We ran r2SCAN+U on a (20-1)-oriented Ni15 O32 Si8 Zn1 surface (C2/m) and found that its surface energy γ is 1.91 J/m². When Ag3 Ca3 F18 Ga1 La2 (P1) (non-spin-polarized) is calculated with PBE0, the E_form is -3.26 eV per atom. We ran the study of adsorption in HSE06+D4 (starting from r2SCAN+rVV10's structures) on a (102)-oriented Cs5 I1 P2 surface (I4/mcm) and found that its ΔE_ads(CO) at the HSE06-D4 level is -1.30 eV. When YSeI (Pmmn) is calculated with r2SCAN+rVV10, the E_form is -1.95 eV per atom.